[PET-OMat-S (machine-learned potential)] PbGeSeTe [P4/mmm, No. 123]: elastic stiffness constant C44 = 12.73 GPa, Poisson's ratio (Hill) = 0.282, longitudinal acoustic velocity (polycrystalline average) = 3.367 km s⁻¹, transverse sound velocity vt of the polycrystalline aggregate = 1.856 km s⁻¹, Debye temperature ΘD from the average sound velocity = 198.9 K